DFT results

Crystal  System  Method  Remark  Result
Ge dangling bond with mixed back-bonding (two Si, one Ge) near SiO2-covered relaxed Si0.75Ge0.25(001)  0.9 Å into the Si0.75Ge0.25 from interface 1, total charge 0, reaction: Ge-H → bare Ge + H in a nearby bond  HISS  one path at one site in one model; the products have a lower arrangement; the same calculation in HSE06 missed its lab check  reaction energy (negative = exothermic) 2.13 eV
hydroxylated (-111) surface of monoclinic HfO2 (2.3 terminal OH/nm², 2.3 bridging OH/nm², 2.3 H2O/nm²)  surface O atom (bonded to H and Hf, and to Mo of the adsorbate; accepting an H bond from O; 0.3 Å below the adsorbate-free surface's top heavy atom) beside intact adsorbed MoF6, areal coverage of 0.76 per square nanometer  r²SCAN ΔSCF on r²SCAN+rVV10 geometries  its lab check passed, but had no case like this; a bond of the surface opens  O 1s core ionization energy (relative to the vacuum level of the surface with no adsorbate, calibrated using one experimental peak) 537.16 eV; O 1s BE shift from the substrate signal 2.42 eV; O 1s CLS in the initial-state approximation, relative to the substrate peak 1.85 eV; final-state term of ΔE_B(O 1s) relative to the substrate peak 0.57 eV